Relaxed structures from a DFT study of these cases:
- a Si dangling bond (backed by one Ge, one O and one Si) with B in place of the Si near the interface of HfO2/SiO2 on Si0.5Ge0.5(001) strained to Si
- a Si dangling bond (backed by one Ge, one O and one Si) near the interface of HfO2/SiO2 on Si0.5Ge0.5(001) strained to Si

They can include metastable forms and reference structures, such as a clean host or a free molecule. Learned potentials proposed many of the starting structures, and made any amorphous part.

A periodic cell (BGe40H3Hf33O130Si81, charge -2), relaxed in r2SCAN:
288
Lattice="10.8885 0 0 0 10.8885 0 1.0953 -0.3708 38.3968" pbc="T T T"
O 8.314 8.111 0.037
Si 4.038 3.845 0.178
Si 9.466 9.255 0.157
Si 1.6 1.729 0.281
Si 1.977 7.042 0.261
Si 4.039 9.423 0.259
Si 7.216 6.957 0.36
Si 7.487 1.794 0.451
Si 9.118 3.599 0.456
Si 2.827 0.077 1.515
Si 0.2 8.089 1.458
Si 8.481 0.024 1.585
Si 5.639 2.733 1.562
Si 3.03 5.468 1.592
Ge 5.607 8.209 1.556
Ge 0.077 2.782 1.692
Si 8.304 5.395 1.695
Si 4.245 1.369 2.929
Ge 1.532 9.503 2.907
Ge 1.551 4.186 3.003
Ge 4.314 6.825 3.049
Si 9.753 6.775 2.955
Ge 7.021 9.59 2.968
Ge 9.749 1.304 3.125
Ge 6.921 4.076 3.083
Si 2.911 2.729 4.323
Si 8.384 8.151 4.314
Si 5.562 0.001 4.358
Si 8.348 2.717 4.428
Si 0.148 5.469 4.431
Si 2.914 8.207 4.369
Ge 5.626 5.47 4.522
Ge 0.246 10.824 4.479
Ge 6.961 1.342 5.774
Ge 1.606 1.402 5.834
Ge 4.175 4.076 5.822
Si 9.695 4.077 5.817
Ge 1.555 6.834 5.778
Si 4.25 9.536 5.798
Ge 9.662 9.485 5.817
Ge 7.059 6.868 5.855
Si 2.938 -0.004 7.219
Si 8.33 0.002 7.191
Ge 5.598 2.72 7.208
Si 11.022 2.711 7.214
Si 8.374 5.424 7.227
Si 2.88 5.481 7.213
Si 5.581 8.18 7.214
Ge 11.056 8.15 7.244
Si 9.661 1.343 8.594
Ge 1.521 4.102 8.589
Ge 6.964 4.105 8.639
Si 4.242 6.8 8.605
Ge 6.991 9.528 8.602
Ge 1.545 9.559 8.639
Ge 4.241 1.371 8.655
Ge 9.674 6.79 8.668
Si 10.954 -0.043 9.998
Si 8.319 2.683 9.987
Si 2.909 2.798 10.001
Si 5.535 5.43 10.026
Si 2.922 8.158 9.993
Si 8.328 8.179 10.039
Ge 5.646 0.01 10.053
Ge 11.053 5.426 10.082
Ge 1.513 1.366 11.254
Ge 9.596 4.048 11.43
Ge 6.94 6.793 11.402
Ge 4.272 9.5 11.427
Ge 7.006 1.381 11.517
Si 4.212 4.112 11.49
Ge 1.563 6.851 11.457
Si 9.647 9.496 11.48
Si 2.88 0.061 12.647
Ge 11.044 2.666 12.75
Si 8.276 5.447 12.83
Si 8.308 -0.084 12.913
Si 5.551 2.735 12.871
Si 2.885 5.488 12.89
Si 10.998 8.136 12.86
Ge 5.64 8.164 12.923
Si 4.161 1.325 14.149
Ge 1.569 9.6 14.057
Ge 9.713 1.264 14.236
Ge 1.391 4.194 14.19
Si 9.725 6.685 14.248
Ge 6.889 4.116 14.296
Ge 4.163 6.885 14.387
Ge 7.021 9.505 14.489
B 10.525 4.962 14.977
Si 2.566 2.542 15.377
Si 8.632 2.955 15.423
Si 0.509 0.2 15.533
Si 3.239 8.803 15.534
Si 5.013 10.45 15.495
Si 5.805 5.779 15.653
O 9.767 4.133 15.765
Si 8.263 7.783 15.764
O 1.507 1.427 15.951
O 7.028 6.768 16.1
O 3.145 3.254 16.729
O 8.192 2.235 16.821
H 5.26 0.041 16.889
O 2.482 8.685 17.023
O 11.197 10.294 16.962
O 5.106 5.425 17.085
O 8.94 8.045 17.257
Si 1.296 9.387 17.894
O 6.529 3.59 18.24
O 10.164 5.907 18.24
Si 7.907 2.747 18.323
Si 2.656 3.341 18.265
O 1.138 3.955 18.368
Si 5.34 4.659 18.471
Si 9.835 7.477 18.491
O 11.241 8.265 18.577
O 9.291 3.49 18.777
O 2.737 1.868 18.902
Si 10.582 4.494 18.931
O 3.868 4.178 18.979
O 1.993 10.247 19.078
O 7.506 1.532 19.288
O 5.956 5.589 19.647
Si 2.125 0.758 19.884
O 9.048 7.669 19.935
O 0.632 1.306 20.246
O 6.723 10.081 20.286
O 10.771 4.744 20.511
Si 7.59 0.555 20.562
O 9.189 0.264 20.726
Si 6.431 5.186 21.144
O 2.992 0.592 21.23
Si 10.43 1.041 21.381
O 7.882 4.533 21.389
Si 9.255 7.971 21.522
Hf 6.054 8.803 21.617
O 5.34 4.146 21.783
O 6.431 6.655 21.852
O 10.432 8.934 21.863
O 7.151 1.206 21.964
O 3.316 5.75 22.006
Hf 9.778 4.472 22.134
O 10.068 2.425 22.221
O 4.199 8.229 22.188
O 7.919 8.564 22.346
O 9.38 6.577 22.405
O 2.897 3.146 22.51
Si 3.946 4.358 22.541
O 1.604 7.687 22.469
O 11.044 0.268 22.669
Si 3.071 7.186 22.693
O 5.484 10.252 22.889
Hf 3.203 1.046 23.154
Hf 0.736 9.228 23.429
O 11.336 4.811 23.464
O 2.622 9.951 23.601
Hf 7.629 6.641 23.658
Hf 6.652 0.846 23.857
O 4.995 1.967 23.879
O 1.607 1.813 24.055
O 3.895 4.588 24.2
O 6.51 5.018 24.153
Hf 10.468 1.538 24.29
O 8.451 1.994 24.328
O 8.9 4.87 24.272
O 3.398 7.211 24.367
O 5.931 7.623 24.366
Hf 4.484 9.206 24.446
Hf 1.889 3.819 24.507
O 11.503 7.832 24.97
Hf 10.472 6.033 25.052
O 8.774 7.466 25.108
O 10.678 10.601 25.065
O 6.242 10.155 25.228
O 3.747 0.354 25.348
Hf 7.534 3.61 25.337
Hf 5.084 5.941 25.319
O 11.028 3.083 25.587
O 1.421 5.492 25.784
O 6.623 1.684 25.869
Hf 4.562 2.217 25.997
O 2.73 3.027 26.253
O 5.627 4.035 26.281
Hf 2.19 7.33 26.336
O 3.752 8.777 26.348
O 6.738 6.295 26.65
O 3.795 6.041 26.839
O 8.626 9.791 26.848
O 9.838 6.013 26.931
Hf 6.81 -0.228 27.091
Hf 8.334 7.615 27.103
Hf 10.547 10.424 27.114
O 1.486 0.785 27.184
O 8.037 3.774 27.227
O 1.312 9.128 27.189
Hf 3.067 10.494 27.209
O 9.958 1.462 27.359
Hf 0.973 2.724 27.483
O 4.757 0.903 27.662
O 6.551 8.809 27.891
Hf 6.544 4.931 28.212
O 10.01 7.97 28.337
O 1.97 6.912 28.395
O 7.309 1.147 28.522
O 10.422 3.927 28.53
Hf 8.908 2.507 28.694
O 2.262 3.814 28.656
O 4.92 3.73 28.823
Hf 3.422 5.482 28.823
O 8.064 6.186 28.87
Hf 9.994 5.871 29.062
O 5.262 6.414 29.173
O 2.799 9.732 29.185
O 10.654 10.348 29.205
Hf 0.872 8.527 29.299
Hf 5.623 1.902 29.493
O 0.958 1.882 29.68
O 7.329 3.485 29.719
Hf 5.806 8.342 29.711
O 5.444 10.494 29.972
O 3.759 1.518 30.203
O 11.094 6.956 30.439
Hf 2.394 2.985 30.522
O 9.309 1.894 30.595
O 2.932 5.139 30.712
O 7.418 8.213 30.701
Hf 3.64 10.373 30.831
Hf 10.933 0.505 30.907
O 9.568 4.673 31.067
O 4.438 8.483 31.214
O 0.954 9.373 31.215
O 5.882 2.52 31.555
Hf 7.955 3.252 31.708
O 1.985 0.867 31.922
O 1.09 3.697 31.978
Si 10.607 4.508 32.282
Si 7.745 8.415 32.268
O 3.537 3.394 32.391
O 7.109 4.939 32.401
O 9.205 7.854 32.535
Hf 11.197 7.88 32.468
O 9.913 0.107 32.602
O 2.423 7.225 32.589
O 7.495 9.963 32.639
Si 4.869 2.614 32.834
Hf 2.542 5.194 32.783
O 7.835 1.717 32.948
O 11.266 5.821 32.944
O 3.249 9.849 33.021
O 6.536 7.601 33.087
Si 8.44 0.26 33.246
O 4.297 1.13 33.203
Si 2.785 0.486 33.309
O 4.759 5.955 33.263
Hf 4.087 7.962 33.281
O 9.797 3.586 33.384
Si 6.409 5.946 33.418
O 5.468 3.329 34.175
O 11.219 8.727 34.264
O 1.957 0.784 34.626
O 2.478 5.205 34.745
O 7.216 5.843 34.832
O 8.295 0.077 34.869
Si 10.013 3.437 35.048
O 3.451 7.621 35.14
O 11.537 2.88 35.389
O 3.513 2.544 35.645
O 8.811 2.517 35.576
O 9.676 4.921 35.576
O 9.286 7.468 35.569
Si 5.14 2.803 35.705
Si 10.785 8.14 35.699
O 6.221 1.569 35.825
Si 1.986 1.953 35.764
Si 8.52 6.057 35.796
Si 2.478 6.456 35.77
Si 7.834 1.248 35.885
O 11.854 6.976 36.041
O 5.473 3.789 36.96
O 10.848 9.207 36.951
O 1.896 1.246 37.216
O 2.894 5.886 37.233
O 7.912 5.956 37.295
O 8.16 0.786 37.384
H 5.741 9.605 37.414
H 10.682 3.645 37.515
O 4.018 7.934 38.216
O 3.947 2.362 38.386

A periodic cell (BGe40H3Hf33O130Si81, charge -1, net moment 1 μB), relaxed in r2SCAN:
288
Lattice="10.8885 0 0 0 10.8885 0 1.0953 -0.3708 38.3968" pbc="T T T"
O 8.303 8.111 0.043
Si 4.028 3.844 0.178
Si 9.456 9.255 0.156
Si 1.589 1.727 0.281
Si 1.964 7.038 0.259
Si 4.026 9.422 0.253
Si 7.477 1.793 0.446
Si 7.206 6.955 0.358
Si 9.107 3.6 0.454
Si 2.817 0.076 1.513
Si 0.191 8.088 1.457
Si 8.468 0.024 1.585
Si 5.632 2.73 1.56
Si 3.017 5.469 1.592
Ge 5.594 8.208 1.55
Ge 0.065 2.781 1.69
Si 8.295 5.395 1.694
Si 4.236 1.366 2.93
Ge 1.524 9.501 2.905
Ge 1.539 4.183 3
Ge 4.305 6.824 3.047
Si 9.745 6.774 2.956
Ge 7.006 9.587 2.965
Ge 9.739 1.303 3.124
Ge 6.913 4.074 3.081
Si 2.9 2.728 4.325
Si 8.371 8.151 4.315
Si 5.56 0.004 4.362
Si 8.341 2.717 4.431
Si 0.146 5.471 4.432
Si 2.906 8.207 4.371
Ge 5.618 5.468 4.518
Ge 0.238 10.823 4.475
Ge 6.957 1.343 5.777
Ge 1.596 1.398 5.83
Ge 4.169 4.075 5.821
Si 9.693 4.078 5.816
Ge 1.55 6.835 5.781
Si 4.247 9.536 5.797
Ge 9.655 9.485 5.814
Ge 7.049 6.863 5.85
Si 2.931 0 7.217
Si 8.328 0.005 7.192
Ge 5.595 2.723 7.207
Si 11.024 2.713 7.213
Si 8.368 5.428 7.226
Si 2.877 5.484 7.215
Si 5.584 8.181 7.213
Ge 11.052 8.152 7.243
Si 9.663 1.343 8.595
Ge 1.521 4.102 8.59
Ge 6.963 4.105 8.638
Si 4.243 6.801 8.606
Ge 6.992 9.528 8.602
Ge 1.541 9.558 8.637
Ge 4.24 1.371 8.653
Ge 9.673 6.79 8.667
Si 10.961 -0.036 10.003
Si 8.319 2.686 9.99
Si 2.911 2.8 10.003
Si 5.542 5.436 10.029
Si 2.92 8.16 9.994
Si 8.33 8.181 10.042
Ge 5.647 0.012 10.05
Ge 11.054 5.428 10.082
Ge 1.517 1.371 11.259
Ge 9.599 4.051 11.432
Ge 6.944 6.797 11.405
Ge 4.274 9.503 11.425
Ge 7.006 1.381 11.514
Si 4.22 4.114 11.487
Ge 1.564 6.85 11.455
Si 9.653 9.498 11.48
Si 2.886 0.067 12.648
Ge 11.049 2.67 12.752
Si 8.282 5.454 12.833
Si 8.31 -0.078 12.913
Si 5.56 2.737 12.87
Si 2.89 5.491 12.888
Si 11.008 8.138 12.86
Ge 5.644 8.168 12.922
Ge 1.577 9.602 14.055
Si 4.171 1.328 14.15
Ge 9.718 1.267 14.237
Ge 1.398 4.197 14.191
Ge 6.897 4.118 14.295
Si 9.733 6.691 14.252
Ge 4.171 6.886 14.386
Ge 7.023 9.507 14.488
B 10.536 4.969 14.98
Si 2.573 2.544 15.378
Si 8.639 2.959 15.425
Si 0.516 0.202 15.53
Si 3.246 8.803 15.531
Si 5.021 10.454 15.5
Si 5.813 5.78 15.652
O 9.775 4.137 15.762
Si 8.267 7.789 15.767
O 1.517 1.425 15.951
O 7.037 6.767 16.099
O 3.15 3.26 16.73
O 8.195 2.243 16.823
H 5.266 0.044 16.894
O 2.487 8.687 17.019
O 11.198 10.292 16.955
O 5.11 5.426 17.081
O 8.939 8.057 17.261
Si 1.298 9.387 17.887
O 6.531 3.594 18.249
O 10.158 5.915 18.242
Si 7.911 2.754 18.324
Si 2.657 3.352 18.264
O 1.14 3.967 18.364
Si 5.342 4.664 18.469
Si 9.835 7.486 18.492
O 11.245 8.268 18.577
O 9.294 3.497 18.781
O 2.732 1.879 18.904
Si 10.584 4.503 18.927
O 3.869 4.186 18.98
O 1.994 10.252 19.067
O 7.517 1.537 19.292
O 5.957 5.6 19.644
Si 2.115 0.762 19.871
O 9.051 7.683 19.939
O 0.619 1.304 20.234
O 6.715 10.096 20.299
O 10.776 4.752 20.509
Si 7.582 0.571 20.571
O 9.175 0.271 20.762
Si 6.43 5.196 21.14
O 2.979 0.592 21.222
Si 10.432 1.048 21.384
O 7.883 4.546 21.393
Si 9.254 7.982 21.525
Hf 6.054 8.812 21.621
O 5.34 4.154 21.78
O 6.428 6.665 21.851
O 10.425 8.948 21.879
O 7.124 1.23 21.967
O 3.313 5.762 21.994
Hf 9.78 4.482 22.126
O 10.075 2.433 22.228
O 4.203 8.24 22.21
O 9.381 6.586 22.407
O 7.914 8.572 22.352
O 2.896 3.153 22.506
Si 3.942 4.369 22.529
O 1.604 7.699 22.47
O 11.068 0.282 22.667
Si 3.069 7.191 22.694
O 5.465 10.272 22.896
Hf 3.192 1.044 23.132
Hf 0.737 9.236 23.434
O 11.339 4.822 23.463
O 2.626 9.958 23.611
Hf 7.631 6.642 23.654
Hf 6.633 0.86 23.856
O 4.959 1.967 23.903
O 1.623 1.821 24.059
O 3.889 4.605 24.186
O 6.516 5.018 24.151
Hf 10.474 1.546 24.287
O 8.452 1.989 24.331
O 8.905 4.872 24.272
O 3.396 7.214 24.37
O 5.932 7.624 24.373
Hf 4.489 9.2 24.444
Hf 1.889 3.835 24.5
O 11.506 7.836 24.974
Hf 10.472 6.039 25.052
O 8.775 7.463 25.11
O 10.678 10.608 25.061
O 6.255 10.16 25.221
Hf 7.547 3.615 25.337
Hf 5.087 5.936 25.315
O 3.752 0.35 25.372
O 11.038 3.085 25.585
O 1.423 5.491 25.786
O 6.626 1.683 25.871
Hf 4.582 2.209 26.035
O 2.753 3.02 26.23
O 5.632 4.024 26.265
Hf 2.197 7.328 26.332
O 3.758 8.781 26.348
O 6.743 6.284 26.653
O 3.8 6.035 26.834
O 8.64 9.78 26.848
O 9.835 6.006 26.93
Hf 6.848 -0.234 27.085
Hf 8.34 7.598 27.106
Hf 10.56 10.425 27.113
O 1.495 0.783 27.175
O 8.04 3.767 27.231
O 1.32 9.126 27.191
Hf 3.064 10.484 27.221
O 9.964 1.46 27.357
Hf 0.979 2.722 27.481
O 4.742 0.895 27.672
O 6.539 8.821 27.885
Hf 6.551 4.922 28.217
O 10.014 7.956 28.343
O 1.982 6.911 28.393
O 7.308 1.142 28.519
O 10.43 3.922 28.526
O 2.278 3.801 28.644
Hf 8.917 2.502 28.702
O 4.939 3.689 28.792
Hf 3.421 5.479 28.819
O 8.066 6.179 28.872
Hf 9.998 5.863 29.072
O 5.265 6.399 29.172
O 2.809 9.729 29.189
O 10.661 10.342 29.199
Hf 0.874 8.519 29.303
Hf 5.635 1.89 29.524
O 0.963 1.876 29.672
O 7.338 3.477 29.727
Hf 5.804 8.336 29.713
O 5.45 10.494 29.985
O 3.765 1.515 30.213
O 11.106 6.945 30.438
Hf 2.395 2.978 30.523
O 9.317 1.887 30.596
O 2.94 5.124 30.705
O 7.417 8.206 30.694
Hf 3.645 10.37 30.842
Hf 10.937 0.497 30.909
O 9.574 4.672 31.061
O 4.439 8.477 31.211
O 0.954 9.367 31.214
O 5.885 2.515 31.563
Hf 7.965 3.249 31.719
O 1.984 0.863 31.922
O 1.091 3.694 31.974
Si 10.611 4.507 32.28
Si 7.746 8.406 32.263
O 3.537 3.388 32.391
O 7.109 4.933 32.4
O 9.206 7.844 32.525
Hf 11.199 7.876 32.474
O 9.915 0.098 32.599
O 2.426 7.219 32.585
O 7.498 9.954 32.633
Si 4.867 2.609 32.841
Hf 2.547 5.19 32.785
O 7.839 1.707 32.944
O 11.268 5.818 32.944
O 3.247 9.843 33.02
O 6.535 7.594 33.081
Si 8.442 0.249 33.245
O 4.295 1.122 33.202
Si 2.782 0.481 33.312
O 4.757 5.949 33.261
Hf 4.088 7.957 33.286
O 9.792 3.584 33.375
Si 6.407 5.94 33.417
O 5.465 3.325 34.178
O 11.216 8.724 34.265
O 1.952 0.779 34.627
O 2.476 5.2 34.743
O 7.211 5.839 34.832
O 8.292 0.068 34.866
Si 10.008 3.432 35.043
O 3.449 7.613 35.14
O 11.533 2.877 35.383
O 3.509 2.538 35.644
O 8.806 2.511 35.567
O 9.671 4.916 35.57
O 9.282 7.464 35.568
Si 5.136 2.797 35.709
Si 10.78 8.137 35.7
O 6.217 1.563 35.824
Si 1.98 1.95 35.763
Si 8.516 6.053 35.794
Si 2.473 6.45 35.77
Si 7.83 1.242 35.88
O 11.85 6.973 36.039
O 5.467 3.784 36.963
O 10.841 9.204 36.952
O 1.887 1.245 37.216
O 2.888 5.879 37.233
O 7.909 5.951 37.293
O 8.159 0.782 37.38
H 5.726 9.603 37.406
H 10.669 3.639 37.51
O 4.002 7.933 38.216
O 3.935 2.362 38.392

A periodic cell (BGe40H3Hf33O130Si81, charge +1, net moment 1 μB), relaxed in r2SCAN:
288
Lattice="10.8885 0 0 0 10.8885 0 1.0953 -0.3708 38.3968" pbc="T T T"
O 2.832 2.736 0.035
O 8.295 8.115 0.079
Si 9.451 9.255 0.136
Si 4.023 3.845 0.161
Si 1.956 7.031 0.233
Si 4.02 9.425 0.231
Si 1.578 1.726 0.266
Si 7.2 6.949 0.34
Si 7.472 1.79 0.421
Si 9.106 3.604 0.438
Si 0.187 8.085 1.444
Si 2.813 0.077 1.504
Si 5.631 2.728 1.548
Ge 5.586 8.208 1.535
Si 8.458 0.025 1.575
Si 3.005 5.469 1.585
Ge 0.054 2.779 1.684
Si 8.29 5.393 1.688
Si 4.233 1.365 2.916
Si 9.742 6.773 2.942
Ge 1.517 9.499 2.887
Ge 6.995 9.585 2.947
Ge 1.53 4.18 2.986
Ge 4.294 6.828 3.027
Ge 9.726 1.303 3.112
Ge 6.905 4.073 3.067
Si 2.891 2.726 4.319
Si 8.361 8.15 4.307
Si 5.56 0.006 4.355
Si 8.332 2.719 4.435
Si 0.142 5.47 4.425
Si 2.898 8.208 4.372
Ge 5.606 5.468 4.506
Ge 0.231 10.82 4.463
Ge 6.953 1.338 5.77
Ge 1.585 1.391 5.815
Ge 4.165 4.075 5.807
Si 9.691 4.078 5.807
Ge 1.546 6.829 5.769
Ge 7.038 6.855 5.833
Si 4.248 9.537 5.787
Ge 9.652 9.483 5.798
Si 2.923 0.002 7.212
Si 8.328 0.004 7.193
Ge 5.593 2.723 7.205
Si 11.027 2.71 7.207
Si 8.359 5.429 7.22
Si 2.874 5.484 7.218
Si 5.588 8.178 7.206
Ge 11.052 8.151 7.238
Si 9.668 1.341 8.589
Ge 4.239 1.37 8.641
Ge 1.52 4.096 8.584
Ge 6.962 4.099 8.632
Si 4.248 6.801 8.6
Ge 6.993 9.522 8.595
Ge 1.541 9.553 8.63
Ge 9.672 6.786 8.654
Si 10.972 -0.03 10.01
Si 8.317 2.68 9.996
Si 2.913 2.799 10.013
Si 5.552 5.439 10.034
Si 2.92 8.159 10
Ge 5.649 0.011 10.053
Ge 11.054 5.426 10.087
Si 8.334 8.179 10.051
Ge 1.522 1.372 11.264
Ge 9.6 4.047 11.429
Ge 6.95 6.796 11.405
Ge 4.277 9.502 11.422
Ge 7.006 1.373 11.513
Si 4.233 4.111 11.486
Ge 1.568 6.842 11.45
Si 9.664 9.498 11.477
Si 2.891 0.069 12.669
Ge 11.053 2.664 12.768
Si 8.312 -0.079 12.918
Si 5.575 2.732 12.878
Si 2.899 5.495 12.89
Si 8.277 5.451 12.851
Si 11.025 8.132 12.86
Ge 5.655 8.166 12.932
Ge 1.586 9.591 14.058
Si 4.191 1.323 14.162
Ge 9.73 1.254 14.24
Ge 1.423 4.183 14.19
Ge 6.898 4.109 14.31
Si 9.739 6.7 14.253
Ge 4.183 6.882 14.386
Ge 7.032 9.498 14.494
B 10.56 4.973 14.997
Si 2.585 2.536 15.405
Si 8.64 2.937 15.443
Si 0.524 0.185 15.546
Si 3.254 8.798 15.547
Si 5.045 10.454 15.525
O 9.783 4.128 15.717
Si 5.813 5.771 15.677
Si 8.276 7.78 15.796
O 1.53 1.407 15.939
O 7.05 6.751 16.09
O 3.15 3.261 16.739
O 8.216 2.221 16.831
H 5.29 0.042 16.916
O 2.498 8.686 17.017
O 11.206 10.269 16.952
O 5.094 5.439 17.088
O 8.954 8.056 17.265
Si 1.308 9.377 17.908
O 6.536 3.602 18.183
O 10.161 5.909 18.221
Si 7.909 2.757 18.336
Si 2.657 3.352 18.286
O 1.14 3.969 18.356
Si 5.35 4.661 18.478
Si 9.844 7.475 18.511
O 11.259 8.251 18.572
O 9.296 3.502 18.761
O 2.732 1.872 18.899
Si 10.586 4.505 18.938
O 3.878 4.181 18.982
O 2.009 10.254 19.061
O 7.488 1.555 19.3
O 5.983 5.587 19.637
Si 2.12 0.761 19.885
O 9.053 7.679 19.936
O 0.622 1.297 20.23
O 6.711 10.101 20.295
O 10.778 4.763 20.508
Si 7.575 0.574 20.578
O 9.174 0.286 20.732
Si 6.444 5.199 21.147
O 2.99 0.586 21.223
Si 10.428 1.05 21.381
O 7.894 4.542 21.383
Si 9.259 7.989 21.528
Hf 6.056 8.824 21.636
O 5.347 4.16 21.773
O 6.443 6.675 21.839
O 10.441 8.952 21.849
O 7.129 1.228 21.975
O 3.319 5.764 21.983
Hf 9.783 4.485 22.14
O 10.077 2.439 22.217
O 4.206 8.242 22.195
O 9.383 6.592 22.402
O 7.925 8.587 22.351
O 2.909 3.15 22.499
Si 3.948 4.372 22.525
O 1.609 7.7 22.461
O 11.053 0.281 22.664
Si 3.074 7.193 22.686
O 5.449 10.29 22.901
Hf 3.203 1.045 23.139
Hf 0.74 9.234 23.427
O 11.349 4.827 23.457
O 2.626 9.959 23.61
Hf 7.639 6.653 23.657
Hf 6.631 0.864 23.868
O 4.959 1.976 23.917
O 1.627 1.821 24.048
O 6.526 5.026 24.141
O 3.892 4.614 24.179
Hf 10.477 1.545 24.288
O 8.455 1.993 24.328
O 8.915 4.873 24.261
O 3.402 7.219 24.362
O 5.936 7.633 24.36
Hf 4.488 9.202 24.446
Hf 1.896 3.837 24.495
O 11.513 7.834 24.966
Hf 10.48 6.038 25.055
O 8.784 7.463 25.11
O 10.682 10.606 25.056
O 6.263 10.161 25.219
Hf 7.555 3.62 25.334
Hf 5.093 5.939 25.306
O 3.757 0.353 25.37
O 11.046 3.088 25.578
O 1.431 5.489 25.784
O 6.634 1.682 25.877
Hf 4.596 2.213 26.055
O 2.764 3.015 26.217
O 5.639 4.025 26.249
Hf 2.203 7.326 26.326
O 3.762 8.783 26.346
O 6.749 6.28 26.645
O 3.808 6.036 26.827
O 8.648 9.773 26.846
O 9.839 5.999 26.929
Hf 6.864 -0.242 27.085
Hf 8.346 7.593 27.107
Hf 10.566 10.425 27.107
O 1.499 0.782 27.169
O 8.044 3.763 27.228
O 1.324 9.123 27.185
Hf 3.063 10.481 27.22
O 9.967 1.46 27.349
Hf 0.981 2.721 27.474
O 4.737 0.887 27.673
O 6.542 8.816 27.881
Hf 6.554 4.918 28.211
O 10.018 7.947 28.344
O 1.984 6.905 28.388
O 7.311 1.134 28.518
O 10.434 3.916 28.526
O 2.286 3.792 28.637
Hf 8.92 2.498 28.697
O 4.949 3.66 28.761
Hf 3.418 5.476 28.807
O 8.069 6.173 28.869
Hf 10 5.857 29.07
O 5.266 6.385 29.168
O 2.813 9.722 29.181
O 10.664 10.337 29.194
Hf 0.877 8.515 29.296
Hf 5.641 1.88 29.526
O 0.965 1.869 29.669
O 7.338 3.47 29.725
Hf 5.807 8.325 29.708
O 5.449 10.48 29.98
O 3.771 1.507 30.22
O 11.11 6.942 30.44
Hf 2.398 2.97 30.517
O 9.317 1.882 30.596
O 2.948 5.117 30.698
O 7.421 8.198 30.691
Hf 3.645 10.361 30.835
Hf 10.939 0.492 30.903
O 9.573 4.667 31.061
O 4.441 8.467 31.21
O 0.963 9.364 31.208
O 5.89 2.506 31.564
Hf 7.968 3.243 31.712
O 1.986 0.86 31.923
O 1.096 3.694 31.969
Si 10.615 4.505 32.275
Si 7.747 8.404 32.259
O 3.539 3.384 32.39
O 7.113 4.925 32.403
O 9.207 7.844 32.533
Hf 11.199 7.87 32.456
O 9.919 0.089 32.597
O 2.428 7.217 32.583
O 7.496 9.952 32.628
Si 4.868 2.604 32.835
Hf 2.55 5.187 32.769
O 11.269 5.815 32.944
O 7.846 1.708 32.955
O 3.254 9.84 33.02
O 6.536 7.59 33.079
Si 8.445 0.244 33.235
O 4.296 1.125 33.222
Si 2.786 0.477 33.309
O 4.758 5.944 33.259
Hf 4.093 7.954 33.272
O 9.802 3.579 33.376
Si 6.407 5.938 33.408
O 5.464 3.325 34.177
O 11.228 8.712 34.262
O 1.956 0.773 34.628
O 2.469 5.189 34.738
O 7.21 5.836 34.831
O 8.295 0.06 34.863
Si 10.011 3.427 35.032
O 3.454 7.608 35.142
O 11.532 2.874 35.398
O 8.816 2.507 35.581
O 9.673 4.907 35.578
O 9.288 7.458 35.584
O 3.51 2.534 35.67
Si 5.136 2.793 35.695
Si 10.789 8.126 35.687
O 6.22 1.566 35.835
Si 1.98 1.947 35.752
Si 8.519 6.045 35.777
Si 2.475 6.444 35.75
Si 7.833 1.238 35.862
O 11.859 6.974 36.065
O 10.834 9.2 36.948
O 5.461 3.78 36.964
O 1.881 1.244 37.217
O 2.895 5.867 37.223
O 7.911 5.944 37.288
O 8.153 0.772 37.373
H 5.72 9.606 37.388
H 10.688 3.661 37.511
O 3.993 7.934 38.229
